Computed values

hydroxyl-terminated α-Al2O3(0001), 15.3 bridging OH per nm², reaction O-H* + Al(OiPr)3 → O-Al(OiPr)2* + iPrOH (first ligand exchange), 1.37 nm² cell | r2SCAN+rVV10 | Bader partial charge of the reacting aluminum atom at the transition state: 2.58 e